First-principles data

1. elemental silicon (space group #227), Mg substituting for Si at the Lomer dislocation, Burgers vector 1/2⟨110⟩, line along ⟨110⟩, glide plane (001), core structure: 5/7 ring, one defect per 15.4 Å of line: r²SCAN (remark: this method missed its lab check; the crystal between the cell's cores is strongly sheared) binding energy to the dislocation in charge state -1 (positive = attractive) 1.95 eV, binding energy to the dislocation in charge state -2 (positive = attractive) 2.09 eV